DFT results

We ran DFT-r2SCAN on an O atom (bonded to 1 In and 2 Ga; 3.22 Å from the defect) (the higher in shift of 2 such) at interstitial H (charge -1; as H on metal; nearest metals Zn at 1.7 Å, In at 1.9 Å, Ga at 2.9 Å, In at 3.1 Å and Ga at 3.5 Å) in amorphous phase of InGaZnO4 (270 K/ps quench) (remark: not checked against measurements; a learned potential made the glass; usually not the lowest form at this charge; includes a lasting rearrangement of the glass; without the cell's charged background, about 0.2 eV higher per unit of positive charge; with the core hole its sign may differ) and found that its O 1s binding energy shift without final-state effects, relative to the O average in the defect-free film is 0.31 eV and its initial-state ΔBE(O 1s) vs. the same atom without the defect is 0.03 eV. When PtSbS (P2_13) (crystal structure from r2SCAN) is calculated with LAK + Boltzmann transport with a constant mean free path (remark: the same calculation in r2SCAN missed its lab check; the mean Hall coefficient's sign depends on the scattering that is assumed), the ordinary R_H at 295 K (low-field limit, negative if electron-like) is 6.31 ×10⁻¹⁰ m³/C. When the second transition state in the aqueous cleavage of the Si-O bond of Si(OSi(OH)3)F2-OSi(OH)3 (a cluster model of SiO2) by F⁻ (3 further explicit waters, etchant at 1 mol/L, associative path; at this point: Si-O forms) is calculated with ωB97M-V/SMD//B3LYP-D4, the Wiberg bond index (WBI) for the Si-O bond to the departing group is 0.62, the intrinsic atomic orbital (IAO) charge on the Si center is 1.99 e, the IAO-derived partial atomic charge on the O being displaced is -1.04 e and the Si-O WBO (bond being formed) is 0.06. We ran DD-PBE0 on HSE06 geometries on interstitial P in cubic InP (F-43m) (charge +2, spin 1/2, about C3v symmetry, nucleus: In with 4 P at 2.54 to 2.63 Å, 3.42 Å from the atom with the most spin, mean of 3 alike) (remark: this charge is never the stable one; the isotropic part lacks core polarization) and found that its isotropic part of the ¹¹⁵In hyperfine interaction is 96.9 MHz and its axial component of the ¹¹⁵In hyperfine tensor, (A∥ − a_iso)/2 is 6.84 MHz.